First-principles data

crystal & space group & case & method & remark & substitutional energy [eV] \\
\hline
ordered InP₀.₅As₀.₅ & #156 & substitutional Si impurity at the P site (Si_P) (site 3 of 4), 1/12 substitution & SevenNet-l3i5 (machine-learned potential) & - & 1.15 \\
In₆Al₇ & #166 & substitutional Hg impurity at the In site (Hg_In) (16-fold site), 1/24 substitution & HSE06 hybrid DFT & doubtful & 0.17 \\
chalcopyrite CdSiAs₂ & - & substitutional Pd impurity at the Cd site (Pd_Cd), 1/10 substitution & r2SCAN meta-GGA & - & 0.82 \\
Sc₅CSe₄ & #87 & substitutional Br impurity at the Se site (Br_Se), 1/12 substitution & HSE06 hybrid DFT & - & 1.64 \\
Ag₂Cu₅Al₅ & #156 & substitutional Au impurity at the Ag site (Au_Ag) (next to 9 Ag and 3 Cu), 1/8 substitution & rev-vdW-DF2 & doubtful: it includes the strain energy of another functional's geometry & -0.25 \\
Mg7Y3Ru & P63/mmc & Ta substituting for Y, 1 in 12 & PET-OMat-S (machine-learned potential) & - & 1.75 \\
Zr₂Rh₂Ag & #127 & substitutional Ti impurity at the Zr site (Ti_Zr), 1/12 substitution & HSE06 hybrid DFT & - & 0.35 \\
Sc₅Pb₃ & #193 & substitutional Sb impurity at the Pb site (Sb_Pb), 1/12 substitution & r2SCAN meta-GGA & - & -0.91 \\